First-principles data

Crystal	Space group	System	Theory	Remark	Result
SiCO4	P21	+2.4% biaxial strain in the (010) plane	r2SCAN meta-GGA	-	elastic strain energy 5.792 meV per atom; average in-plane normal stress (+ tensile, − compressive) 4.096 GPa
half-Heusler ErNiSb	-	-1.5% (001) biaxial strain	PET-OMat-S (machine-learned potential)	-	elastic strain energy 6.547 meV per atom; average in-plane normal stress (+ tensile, − compressive) -3.509 GPa
MgO	Fm-3m	+3% biaxial strain in the (111) plane	LAK	-	elastic strain energy 19.58 meV per atom; average in-plane normal stress (+ tensile, − compressive) 11.45 GPa
trigonal potassium palladium carbide K<sub>2</sub>PdC<sub>2</sub>	P-3m1	-2.25% (10-10) biaxial strain	PET-OMAD-S (machine-learned potential)	-	elastic strain energy 13.17 meV per atom; average in-plane normal stress (+ tensile, − compressive) -3.851 GPa
tetragonal potassium sodium aluminum telluride KNaAl<sub>2</sub>Te<sub>4</sub>	I422	under uniaxial strain of +3% in the [001] direction	vdW-DF-cx	-	elastic strain energy 5.946 meV per atom; uniaxial stress σ (positive in tension) 2.064 GPa
Ruddlesden–Popper La<sub>2</sub>Li<sub>2</sub>O<sub>10</sub>Ti<sub>3</sub>	-	-1% (110) biaxial strain	PET-OMat-S (machine-learned potential)	-	elastic strain energy 1.670 meV per atom; average in-plane normal stress (+ tensile, − compressive) -2.257 GPa
orthorhombic manganese telluride MnTe	Cmcm	under uniaxial strain of +1.2% in the [010] direction	MACE-MPA-0 (machine-learned potential)	doubtful: it relaxed to a cell whose proportions differ from the given one's by over 8%	elastic strain energy 0.472 meV per atom; uniaxial stress σ (positive in tension) 0.524 GPa
trigonal intermetallic TiCoNi<sub>2</sub>Al<sub>2</sub>	P3m1	+3% (0001) biaxial strain	EAM (force field)	-	elastic strain energy 14.54 meV per atom; average in-plane normal stress (+ tensile, − compressive) 4.972 GPa
W2S3Se	Cm	-1.5% uniaxial strain along [010], other dimensions held	GFN1-xTB (tight binding)	-	elastic strain energy 2.536 meV per atom; uniaxial stress σ (positive in tension) -3.229 GPa
hexagonal GeSi	P6<sub>3</sub>mc	-1.5% (11-20) biaxial strain	Tersoff (force field)	-	elastic strain energy 5.629 meV per atom; average in-plane normal stress (+ tensile, − compressive) -2.886 GPa
SnGeO4	Cmmm	+3% biaxial strain in the (001) plane, other dimensions held	SevenNet-l3i5 (machine-learned potential)	-	elastic strain energy 21.36 meV per atom; average in-plane normal stress (+ tensile, − compressive) 9.272 GPa
trigonal MoSTe	P-3m1	+3% (0001) biaxial strain	PET-OMAD-S+D3(BJ) (machine-learned potential)	-	elastic strain energy 22.10 meV per atom; average in-plane normal stress (+ tensile, − compressive) 6.057 GPa